Zr2Pb2C (P-3m1); r²SCAN; E_form: -0.50 eV atom⁻¹
SnB2O4 (Pbcn); HSE; E_form: -2.10 eV atom⁻¹
Ir2SbAsS2 (P21); r2SCAN+rVV10; E_form: -0.63 eV atom⁻¹
monoclinic Cu2SiS3 (Cc); r²SCAN; E_form: -0.56 eV atom⁻¹
Ta3Nb2C5 (I4/mmm); r²SCAN; E_form: -0.67 eV atom⁻¹
Ba5Ca3Te8 (R-3m); r2SCAN+rVV10; E_form: -2.01 eV atom⁻¹
KSiON (Cmce); r²SCAN; E_form: -1.72 eV atom⁻¹
BaIrO3 (P63cm); r²SCAN; E_form: -1.83 eV atom⁻¹